GGA-PBEsol predicts that Mg2Zn5O7 (R3m) (+1% biaxial strain in the (10-10) plane, other dimensions held) has a calculated E_gap of 0.89 eV.
AM05 predicts that Rb2GeS3 (C2/m) (+1.5% biaxial strain in the (001) plane) has a calculated E_gap of 2.13 eV.
GGA-PBE predicts that PbSrHf2O6 (Amm2) has a calculated E_gap of 3.49 eV.
r²SCAN0 predicts that ordered In₀.₅Al₁.₅O₃ (R3̄) has a calculated E_gap of 6.82 eV.
GGA-PBEsol gives rock-salt barium sulfide (+1.5% biaxial (001) strain at constant perpendicular cell length) a calculated E_gap of 1.97 eV. Experimentally, unstrained BaS (NaCl type, Fm-3m) has a band gap of 3.81 eV (single crystal, 2 K, indirect, X conduction band to Gamma valence band).
RPBE predicts that In₂GaAl₃N₆ (P31m) has a calculated E_gap of 1.57 eV.
DFT-LDA gives Cd₂ZnCl₆ (P3̄m1) a calculated E_gap of 3.32 eV.
GGA-PBEsol predicts that HfMo₃N₄ (P3̄m1) ((0001) in-plane biaxial strain of -1.5%) has a calculated E_gap of 0.00 eV.
r²SCAN+D4 predicts that fcc erbium (uniaxially strained by +1.6% along [001], zero transverse strain) has a calculated E_gap of 0.00 eV. When unstrained Er (P63/mmc) is measured, the band gap is 0 eV (a metal, no gap).
revTPSS predicts that scandium oxide (R3̄c) (uniaxial strain ε = -2% along [0001]) has a calculated E_gap of 4.34 eV. In the lab, unstrained Sc2O3 (Ia-3) shows a band gap of 6.0 eV (approximate).
HSE gives Ba₃Zr₂TiO₉ (P4/mmm) (uniaxially strained by +1% along [110], zero transverse strain) a calculated E_gap of 3.22 eV.
B3LYP gives Ga₂AlAs₃ (Imm2) (uniaxial strain ε = +3% along [010]) a calculated E_gap of 1.79 eV.
PBEsol0 gives YSc₂N₃ (P3̄m1) (uniaxial strain ε = -1% along [0001]) (remark: doubtful: the step to a band edge, which was taken from another method's bands, may not hold here) a calculated E_gap of 1.45 eV.
PBE0 predicts that TlInClBr (P4mm) (uniaxial strain ε = +1% along [001]) has a calculated E_gap of 3.10 eV.
revPBE predicts that InGaO3 (Cm) has a calculated E_gap of 1.32 eV. As measured, InGaO3 (β-Ga2O3 type, C2/m) has a band gap of 3.3 eV (approximate).
HSE06@PBE predicts that sulfur (P3₁21) ((112̄0) in-plane biaxial strain of +0.8%) has a calculated E_gap of 2.67 eV. Experimentally, unstrained S (Fddd) has a band gap of 2.5 eV.